FeSiO2(OH)2 (space group Pm) / r2SCAN+U / net magnetic moment 0.00 μB/atom
MnTa3Se8 (manganese tantalum selenide) (space group Imm2) / r2SCAN+rVV10 / formation energy -0.83 eV/atom